{"formula": "AlN", "case": "Y_Al-Mg_Al associate, charge 0, spin 1/2, about Cs symmetry, nucleus: Al with 4 N at 1.87 to 1.90 Å, 4.52 Å from the atom with the most spin, mean of 2 alike", "xc": "DD-PBE0 on HSE06 geometries", "remark": "the sign means little, as η is near 1", "quadrupole coupling eQVzz/h of ²⁷Al [MHz]": -2.22}
{"formula": "alpha-Al2O3", "sg": "R-3c, #167", "case": "O_i-Si_Al associate, charge 0, spin 1/2, about C1 symmetry, nucleus: Al with 7 O at 1.87 to 2.15 Å, 1.87 Å from the atom with the most spin", "xc": "PBEsol on HSE06 geometries", "remark": "this charge is never the stable one", "quadrupole coupling eQVzz/h of ²⁷Al [MHz]": 2.15, "net spin on the atom (in its Voronoi cell) [electrons]": -0.004}